A (001) slab of NaCrF6 (No. 225) (4.1 Å thick film) was studied in r²SCAN+rVV10, where its electron affinity equals 7.4 eV.